Simulation summary

PBE with spin-orbit coupling in second variation predicts that trigonal K2TcF6 [#164] has an anisotropy constant K in PBE of 1.36 MJ/m³, an anisotropy energy per magnetic atom in PBE of 1.094 meV and an orbital moment of the most magnetic atom in PBE of -0.064 μB.
r²SCAN predicts that cubic PtCuBe2 [#225] has a volume of 10.6 Å³/atom.
r2SCAN+rVV10 gives trigonal Tm2TeO6 [#150] a volume of 13.0 Å³/atom.
In experiments on H2B4O7 (phase not stated), the formation enthalpy is -676.5 kcal/mol (298 K). r²SCAN predicts that monoclinic H2B4O7 [#4] has a formation energy of -2.17 eV/atom.
HSE06 predicts that orthorhombic CsGaTe2 [#71] has a calculated band gap of 1.81 eV.
r²SCAN gives rhombohedral CdCr3O6 [#146] a largest atomic moment of 2.27 μB, a magnetisation of 0.00 T and a lead of parallel spins over the best other order of -6 meV per magnetic atom.
r2SCAN+U+rVV10 predicts that CsTiBr3 [P63/mmc] has a density of 4.33 g/cm³ and an energy above competing phases of -53 meV/atom.
HSE06 predicts that LaBO3 [Pnma] has a net magnetic moment of 0.00 μB/atom.
r²SCAN predicts that cubic LaAu2Sn [#225] has a formation energy of -0.74 eV/atom.
r2SCAN+rVV10 predicts that rhombohedral GdPd3Te6 [#148] has a density of 7.47 g/cm³, an energy above competing phases of 165 meV/atom, a cohesive energy of 3.78 eV/atom and a states at Fermi level of 0.58 per eV per atom.
r²SCAN gives Na3ZnNi4O8 [P2/m] a density of 5.36 g/cm³, an energy above competing phases of 25 meV/atom and a cohesive energy of 4.26 eV/atom.
r2SCAN+rVV10 gives tetragonal CsAc2CuSe4 [#122] a volume of 29.5 Å³/atom.